Computed values

Compound; Method; Minimum interfacial distance [Å]; Interface dipole (ID) [eV]
monoclinic BeP₂(11-1) with a bcc Nb(110) overlayer; r2SCAN+rVV10; 2.39; 0.00
Fd-3m TiW(110) [bcc (110)] on Pnma CaTiO3(001); r2SCAN+rVV10; 1.97; 1.05